Calculated properties

With optB88-vdW//rev-vdW-DF2, we obtain for CH3CH2C* → CH3CHC* + H* on the Si-terminated tetragonal MoSi2(112) surface (remark: not checked against measurements; the surface itself rearranges) a reaction energy with each species adsorbed separately of 0.13 eV.
Calculations on the reaction O-H* + Zr(NMe2)4 → O-Zr(NMe2)3* + HNMe2 (Zr(NMe2)4 = tetrakis(dimethylamido)zirconium) on hydroxylated monoclinic ZrO2(-111), with 4.5 bridging OH per nm² (1.33 nm² cell) with ωB97M-V//r2SCAN+rVV10 (remark: not checked against measurements) yield a reaction energy from the separated reactants to the adsorbed products of -3.59 eV, an E(separated products) − E(separated reactants) of -3.45 eV and a desorption energy E_des of the gas-phase product of 0.14 eV.
Calculations on AlHI(ads) → AlH(ads) + I(ads) on Al-terminated Al3Ti(110) with r2SCAN+rVV10//rev-vdW-DF2 (remark: this method puts whole depositions too far uphill) yield a reaction energy with each species adsorbed separately of 0.20 eV.
Calculations on the reaction Ta(NH)Cl4* → Ta(HCl)NCl3* on N-terminated ε-TaN(10-11) with r2SCAN+rVV10//rev-vdW-DF2 (remark: this method puts whole depositions too far uphill; a bond is so stretched that an adsorbate may be little more than its pieces) yield a reaction energy with each species adsorbed separately of 1.19 eV.